First-principles data

Formula; Symmetry; Theory; Volume per atom [Å³/atom]
PbGeO2; P4/nmm; LDA; 16.1
PtNi3Ge4; Pm; PET-OMat-S (machine-learned potential); 14.5